{"formula": "fluorinated bixbyite-phase Y2O3(111), surface F density 9.3 nm⁻²", "case": "etch step *YF3 + *O + HF(g) + HF(g) → *YF3-F + *O-H + HF(g) (HF splitting its H-F bond over YF3 and O, with a second HF as the proton's relay), supercell cross-section 1.94 nm²", "xc": "r2SCAN+rVV10", "remark": "not checked against measurements; a better way to the gas may need less; the surface has many forms, and lower ones may exist", "E_des of the gaseous product [eV]": 1.18}
{"formula": "a-InGaZnO (In:Ga:Zn = 2:1:3)", "case": "O atom (neighbours Ga at 1.91 Å (which has 4 O), Zn at 2.10 Å (4 O), Zn at 2.17 Å (4 O), In at 2.26 Å (5 O); 2.95 Å from the defect) at interstitial H (charge -1; as H on metal; nearest metals Zn at 1.7 Å, Zn at 1.8 Å, Zn at 1.9 Å, Ga at 3.5 Å and In at 3.5 Å)", "xc": "HSE06 ΔSCF on r2SCAN geometries", "remark": "not checked against measurements; a learned potential made the glass; usually not the lowest form at this charge; includes a lasting rearrangement of the glass; without the cell's charged background, about 0.2 eV higher per unit of positive charge", "ΔBE(O 1s) relative to the O mean in the defect-free film [eV]": 0.46}
{"formula": "(0001)-oriented hexagonal La2O3 with a hydroxylated surface carrying 10.0 OH sites per nm²", "case": "Ti atom (in C4H12N2Ti; bonded to 2 N, and to 2 O of the surface) of the adsorbed product of the step O-H* + O-Ti(NMe2)3* → (O)2Ti(NMe2)2* + HNMe2 (earlier: Ti(NMe2)4 binds at O-H and loses NMe2 as HNMe2), areal coverage of 0.83 per square nanometer", "xc": "r2SCAN on r2SCAN+rVV10 geometries", "remark": "one of several forms of this termination; the surface is metastable, as it has a lower form; the product may have lower forms; a little less sure, as it converged slowly", "Bader charge of Ti with the core hole (hole charge included) [e]": 1.86, "Bader electron gain ΔN of the adsorbate in response to core ionization (overestimates the transferred charge)": 0.63}
{"formula": "alpha-quartz O2Si", "sg": "No. 154", "case": "F_O-H_i pair, total magnetization (μB): 1 for q = -1, 0 for q = -2", "xc": "r2SCAN + one-dimensional multiphonon theory with HSE06 coupling", "remark": "it has rearranged away from the named sites; one charge is never the lowest (negative U); the pair isn't bound at some charges; one vibration describes it poorly; the repulsion is overstated; such values missed their lab check badly, and real capture can be far faster", "σ_n (direct multiphonon, 300 K, q = -1) [cm²]": 3.5e-20}
{"formula": "amorphous In-Ga-O with In:Ga = 3:1", "case": "In atom (neighbours O at 2.07, 2.19, 2.21, 2.24 and 2.31 Å; H at 1.80 Å; nearest metal Ga at 3.07 Å; 1.8 Å from the defect) at interstitial H (charge -1; as H on metal; nearest metals In at 1.8 Å, In at 1.9 Å, In at 2.9 Å, In at 3.2 Å and In at 3.3 Å)", "xc": "LAK on r2SCAN geometries", "remark": "such values missed their lab check, which had only other elements; a learned potential made the glass; usually not the lowest form at this charge", "C_Q(¹¹⁵In) [MHz]": 169, "quadrupolar asymmetry parameter η_Q": 0.44}
{"formula": "h-BN", "case": "N_B-v_B pair, at the measured lattice, charge -2, spin 1/2, about C1 symmetry, nucleus: N with 1 N at 1.42 Å and 2 B at 1.46 to 1.52 Å, 1.42 Å from the atom with the most spin", "xc": "DD-PBE0 on HSE06 geometries", "¹⁴N Fermi contact hyperfine constant [MHz]": -3.68, "axial part b of the ¹⁴N hyperfine interaction (A∥ = a_iso + 2b) [MHz]": 1.82, "¹⁴N NQCC [MHz]": 5.30, "integrated spin magnetization in the atom's Voronoi volume [electrons]": 0.024}
{"formula": "metal-insulator-metal stack (amorphous Al2O3, TiN(001) electrodes)", "case": "Ti atom (bonded to 6 N at 2.01 to 2.26 Å; bonded to the added N; in the electrode's outer plane) at N on O's site (2.1 Å into the amorphous Al2O3 from the electrode's outer plane) in a stack", "xc": "r2SCAN ΔSCF", "remark": "atoms' shifts narrowly missed their lab check; one small model of the interface; the stack has a lower, rebuilt form", "Ti 2p chemical shift relative to the same atom in the absence of the defect [eV]": 0.23}
{"formula": "amorphous AlN with one added Sb atom", "case": "q = +1, mean over supercells", "xc": "r2SCAN", "remark": "not checked against measurements; a learned potential made the glass; a lower path may be missing", "barrier for 10 Å migration out of its deepest site [eV]": 5.58}